DFT results

Calculations on CO2 (#154) (at 4 GPa) with DFT-PBE (remark: doubtful: it includes the strain energy of another functional's geometry) yield a H − H(P41212) of 83.22 meV/atom.